DFT results

Q: What does DFT-PBE give for Al3Zn (No. 221)?
A: The calculated band gap is 0.0 eV.

Q: What does PBE+D2 give for Mn2O5Sb2 (No. 164) (at 4.5 GPa)?
A: The largest spin moment on one atom is 4.085 μB.

Q: What does GLLB-SC give for InAl3P2As2 (Pmm2) (-0.8% uniaxial strain along [100])?
A: The mean electron mass is 0.32 electron masses.

Q: What does optB88-vdW give for AuCu3-type Sn3Y (-3.6% uniaxial strain along [111]) (remark: doubtful)?
A: The density of states within about 0.2 eV of the Fermi level is 0.520 states/eV per atom.

Task: estimate the DFT (LDA) result for ordered SnTe0.5S0.5 (No. 123) (remark: without LO-TO splitting).
Answer: top optical phonon 106 cm⁻¹

Task: estimate the r2SCAN+D3(BJ) result for ordered Al0.5Ga0.5As (No. 31) (remark: doubtful: it includes the strain energy of another functional's geometry).
Answer: energy relative to the P3m1 order 0.140 meV/atom

Q: What does DFT-PBE give for MnNiPdPt (No. 47) (at 4 GPa)?
A: The lattice constant a is 3.683 Å, the lattice constant b is 3.827 Å, the lattice constant c is 3.860 Å, the density is 12.67 g/cm³, the mean distance to the nearest neighbour is 2.656 Å and the shortest distance from Pt to its first shell of neighbours is 2.656 Å.

Q: What does rev-vdW-DF2 give for Nb2S6Sn (No. 164) (on the lattice of SnPt2S6)?
A: The lowest optical phonon at the zone centre (negative if imaginary) is 48.36 cm⁻¹.

Task: estimate the DFT-PBEsol result for Si2Sn (No. 225) (at 3 GPa).
Answer: volume 22 Å³ per atom

Q: What does DFT (LDA) give for SrPbTi2O6 (P4/mmm) (-1% biaxial strain in the (001) plane) (remark: doubtful)?
A: The mean electron mass is 0.57 electron masses.

Task: estimate the rev-vdW-DF2 result for Cl4InNa (No. 166).
Answer: energy of formation -1.4 eV per atom

Q: What does DFT-PBEsol give for a 2D sheet of SbScSe4Sn?
A: The mean distance to the nearest neighbour is 2.774 Å, the height between the outermost atoms is 10.03 Å, the lattice constant a is 3.985 Å and the mean distance from the Se site to its first shell of neighbours is 2.850 Å.